We ran r²SCAN on BaCaHg2O4 in P4/mmm, no. 123 and found that its density of states within about 0.2 eV of the Fermi level is 0.132 states/eV per atom. We ran GGA-PBEsol on CoFe in P-6m2, no. 187 and found that its density of states within about 0.2 eV of the Fermi level is 1.737 states/eV per atom, its mean Fermi velocity is 2.546 10⁵ m/s, its shear modulus (Hill average) is 156.6 GPa, its Young's modulus (Hill average) is 401.5 GPa, its elastic constant C11 is 548.3 GPa and its elastic constant C12 is 192.0 GPa.